With r²SCAN+rVV10, we obtain for the reaction O-H* + GaMe3 → O-GaMe2* + CH4 (first ligand exchange) on Si(100)-(2×1), with one OH and one H on each dimer, and every OH on the same side of the row (1.18 nm² cell) a transition-state interatomic distance of the H–C bond made in the reaction of 1.46 Å, a transition-state interatomic distance of the Ga–O bond made in the reaction of 2.07 Å, a TS bond length of the O–H bond that is cleaved of 1.19 Å, a TS bond length of the Ga–C bond that is cleaved of 2.16 Å and a lower bound on the TS imaginary frequency of 1158 cm-1.
Calculations on a Cl atom (in Cl3Ti; bonded to Ti, and to Ga of the surface) of the adsorbed product of the step O-H* + TiCl4 → O-TiCl3* + HCl on amorphous InGaZnO<sub>4</sub> with 6.9 OH groups/nm² (coverage 0.86 per nm²) with PBEsol ΔSCF on r²SCAN+rVV10 geometries (remark: not checked against measurements; one small patch, and a learned potential made the glass; the surface is metastable, as it has a lower form; the product may have lower forms) yield an E<sub>B</sub>(Cl 2p3/2) − E<sub>B</sub>(Cl 2p3/2, Cl bonded to Ti in TiCl<sub>4</sub> gas) of -1.97 eV.
Calculations on a vacancy of Al next to interstitial H in α-Al2O3 [R-3c] (charge -2) with r2SCAN yield a net Bader charge of one aluminum atom located 2.8 Å from the centre of the defect of 2.51 e, a net Bader charge of one aluminum atom located 2.9 Å from the centre of the defect of 2.51 e, a ⟨q<sub>Bader</sub>⟩ over 3 O atoms at 3.0 Å from the defect centre of -1.68 e, a net Bader charge of one aluminum atom located 3.0 Å from the centre of the defect of 2.51 e and a net Bader charge of one aluminum atom located 3.1 Å from the centre of the defect of 2.51 e.
With r²SCAN+rVV10, we obtain for SiH2(NEt2)2 adsorbed on amorphous SiO2 with 4.1 OH per nm² (coverage 0.69 per nm², intact) (remark: one small patch, and a learned potential made the glass; the surface is metastable, as it has a lower form) a slab deformation energy of 0.19 eV, a molecular deformation energy on adsorption of 0.17 eV, an interaction term of the adsorption energy, with adsorbate and surface in their deformed geometries of -1.52 eV and a dispersion component of the adsorption energy from the nonlocal correlation functional of -0.67 eV.
Calculations on the N vacancy in TiN(001)/a-ZrO<sub>2</sub>/TiN(001) (in the electrode's outer plane at interface 1, at a site bonded to 5 Ti, 8.6×10¹³ per cm²) with r2SCAN (remark: one site in one model; not checked against measurements) yield a ΔE<sub>f</sub> at the gate-electrode Fermi level, N<sub>2</sub> molecules as reference of 3.05 eV.
Calculations on a Ga atom (neighbours O at 1.87, 1.89, 1.92, 1.94 and 2.06 Å; nearest metal Ga at 2.89 Å; 4.52 Å from the defect) at an O vacancy (charge +1; the missing O was bonded to 2 Ga; nearest metals Ga at 1.9 Å, Ga at 2.9 Å, Ga at 3.1 Å, Ga at 3.4 Å and Ga at 3.5 Å) in amorphous Ga2O3 with HSE06 on r²SCAN geometries (remark: a learned potential made the glass; this form is never the stable one in HSE06) yield a s-orbital spin population in the atom's PAW sphere of 0.002 electrons, a p-electron spin moment of the atom within its PAW sphere of 0.000 electrons and a d-orbital spin population in the atom's PAW sphere of 0.001 electrons.
Calculations on the reaction CH3NCH* → CH3N* + CH* on Mo(110) with rev-vdW-DF2 (remark: not checked against measurements) yield a reaction energy E<sub>rxn</sub>, non-interacting separate adsorbates of -1.00 eV.
Calculations on gaseous Fe(CO)2(SMe2) (name: dicarbonyl(dimethyl sulfide)iron) with ωB97M-V//ωB97X-D3(BJ) (remark: not checked against measurements; a ground state's spin is unsure) yield an adiabatic IE of 5.65 eV.
Calculations on a surface Ru atom (bonded to 6 Al and 4 Ru, and to Si of the adsorbate; level with the adsorbate-free surface's top heavy atom) beside reacted SiCl4 (split into Cl2Si (on Ru) and 2 × Cl (on Al and Ru)) on bare RuAl(110) (coverage 1.00 per nm²) with PBEsol ΔSCF on r²SCAN+rVV10 geometries (remark: its lab check passed, but had no case like this; other products may be lower) yield a Ru 3d5/2 binding energy shift relative to the substrate peak of 0.32 eV.
With r²SCAN on r²SCAN+rVV10 geometries, we obtain for N_O at the 180° domain wall on (100) in polar orthorhombic Hf<sub>0.5</sub>Zr<sub>0.5</sub>O<sub>2</sub> (space group Pca2_1) (with the tetragonal pattern kept and the polar layers in register, cations ordered in planes that alternate along c, charge -1, defect at (0.25, 0.25, 0.25) of the non-polar parent's cell, 4-fold O site, one defect per 51 Å² of wall) (remark: not checked against measurements; the fixed cell favours places midway through a step; uncorrected for its images' field, which can attract the wall) an energy of attraction between the defect and the domain wall (negative if they repel) of -0.026 eV.
Calculations on an adatom of P on free-standing monolayer phosphorene with r²SCAN+rVV10 (remark: such values missed their lab check) yield a (+1/0) CTL above the VBM of 0.23 eV, a (+1/0) CTL below the CBM of 0.80 eV, a vacuum-referenced (+1/0) charge transition level of -4.96 eV, a (0/−1) CTL above the VBM of 0.98 eV, a (0/−1) CTL below the CBM of 0.05 eV and a vacuum-referenced (0/-1) charge transition level of -4.21 eV.
With r²SCAN+rVV10, we obtain for a single Cu adatom at a close-packed step on Cu(100) with Ti in every other edge site (remark: this method missed its lab check on barriers; the added element's arrangement is assumed) a migration barrier on the upper terrace, by hopping of 0.653 eV, a ledge diffusion barrier, hopping at the foot of the step of 0.486 eV, a step-edge crossing barrier for a downward hop, referenced to the adatom at the upper edge of 0.689 eV, a ΔE<sub>ES</sub> for the hopping mechanism, E<sub>TS</sub>(descent) − E<sub>TS</sub>(terrace) of 0.035 eV, an energy barrier for an adatom at the upper step edge to descend by exchange with a step-edge atom of 0.288 eV and an Ehrlich–Schwoebel barrier for exchange (step-descent saddle energy minus terrace saddle energy) of -0.366 eV.
Calculations on the model's only Zr atom bonded to eight O in the orthorhombic Hf0.5Zr0.5O2 in a stack of W(001)/Hf<sub>0.5</sub>Zr<sub>0.5</sub>O<sub>2</sub> (orthorhombic)/W(001) + 6.0 O/nm² with PBEsol on r²SCAN geometries (remark: atoms' shifts narrowly missed their lab check; one small model of the interface; the stack has a lower, rebuilt form; the shift's zero is unsure by a few tenths of an eV) yield an initial-state Zr 3d binding-energy shift (relative to the mean line 3 to 5.5 Å from the metal in the orthorhombic Hf0.5Zr0.5O2) of 0.33 eV.
Calculations on one Ni atom on free-standing monolayer 1H-MoS2 with a vacancy of one Mo and all its six S neighbours (where it lands, in a periodic sheet of 74 atoms) with HSE06+rVV10 on r²SCAN+rVV10 geometries yield a highest occupied level relative to vacuum on the atom side of -6.10 eV and an energy of the lowest unoccupied state referenced to the atom-side vacuum level of -5.47 eV.
With PBEsol, we obtain for HfO<sub>2</sub> (polar orthorhombic, Pca2_1) co-doped with Al on 3.12% and Gd on 3.12% of cation sites, with charge-compensating vacancies on 1.56% of the O sublattice (stress-free, one quasi-random Hf30AlGdO63 cell) (remark: not checked against measurements) an arithmetic mean of the Voigt and Reuss bulk moduli of 204 GPa and a Hill shear modulus, G<sub>H</sub> of 101 GPa.
With RPBE//r²SCAN+rVV10, we obtain for the removal of one surface atom as Ni(g) on Cl adsorbed on clean NiAl(110), coverage 13.0 nm⁻² (0.92 nm² cell) (remark: not checked against measurements; a rebuilt layer, which a real surface needn't reach; an upper bound; r2SCAN+rVV10's magnetism here may be an artefact) a lowest removal energy found among the sites, with any ligands supplied by the surface of 4.37 eV.
With HISS, we obtain for (O<sub>2</sub>)_i in a-GaZnO (Ga:Zn = 2:1) (at a site beside a void where it rests at charge 0 as a triplet O2 molecule, with O bonded to Zn at 2.34 Å, Zn at 2.48 Å, and O bonded to Zn at 2.37 Å) (remark: a learned potential made the glass; not checked against measurements, and a related check on crystals missed; one site in one model; includes a lasting rearrangement of the glass) a (0/−2) CTL below the CBM of 1.64 eV, a (0/−1) CTL below the CBM of 2.12 eV and a (−1/−2) CTL below the CBM of 1.16 eV.
With LC-ωPBE + transition-state theory with a kT/h prefactor, we obtain for a Si dangling bond (backed by two O and one Ge) near the interface of SiO2 on Ge(001) (1.1 Å into the amorphous SiO2 from interface 2, total charge 0, reaction: Si• + HF → Si-F + H) (remark: one path at one site in one model; the released atom ends up bonded, not free; not checked against measurements) a decadic logarithm of the forward rate constant in 1/s, corrected for zero-point energy, at 125 °C of 8.5 and a decadic logarithm of the forward rate constant in 1/s, corrected for zero-point energy, at 400 °C of 10.5.
Calculations on initially bare α-MoO3(010), after replacing 1.5 O per nm² by 2 F each (1.29 nm² cell) with r²SCAN+rVV10 (remark: the slab may be too thin) yield an E<sub>v</sub> of the slab's upper half relative to E<sub>vac</sub> of -9.03 eV and a CBM of the slab's upper half vs. vacuum of -7.00 eV.
With r2SCAN, we obtain for N migration by the interstitial mechanism in Ru2Al3 [I4/mmm] (at the highest saddle for diffusion in three dimensions, N next to 2 Ru and 2 Al) a lower local-mode energy ħω_⊥ of nitrogen transverse to the path (frozen host) of 58 meV and a ħω of N (stiffer of two modes perpendicular to the path, fixed host) of 99 meV.
Calculations on a self-supporting film (orientation (100), thickness 1.28 nm) of NiSi [Pnma, no. 62] (20 atomic layers, both faces Si-terminated and cut 0.87 Å above the next Ni layer, 300 K, current along [001]) with r2SCAN (remark: not checked against measurements) yield a ballistic conductance per unit width G/W of 6.30 G₀/nm, a ballistic conductance per unit cross-sectional area of 0.382 ×10¹⁵ S/m², a conductance per unit cross section relative to bulk in the ballistic limit of 0.760 and a conductivity normalised by its bulk value at the same constant τ of 0.398.
Calculations on a F<sub>O</sub> center in HfSiO<sub>4</sub> [I4<sub>1</sub>/amd, no. 141] (charge 0, spin 1/2, about Cs symmetry, nucleus: O with 1 Si at 1.64 Å and 2 Hf at 2.10 to 2.29 Å, 2.85 Å from the atom with the most spin, mean of 2 alike) with r²SCAN on HSE06 geometries (remark: this charge is never the stable one; in a test radical the isotropic part was over 25% off the all-electron value) yield an isotropic hyperfine interaction with the oxygen-17 nucleus of -50.2 MHz and a ¹⁷O anisotropic hfi parameter (A∥ − a)/2 of -10.5 MHz.
Calculations on a Bi<sub>S</sub> center in 2H-WS<sub>2</sub> with HSE06 (remark: not checked against measurements) yield a highest stable defect charge state of 0.00 e and a minimum stable charge state of -1 e.
With HSE06, we obtain for a Si dangling bond (backed by three C) with N in place of the Si near the interface of Al2O3 on 4H-SiC(0001) (0.9 Å into the 4H-SiC from interface 1, the Si face, (0001), of 4H-SiC against Al2O3) (remark: one site in one model; this method missed its lab check) an A<sub>iso</sub>(14N) of the atom with the highest spin population, q = +1 of 50.6 MHz.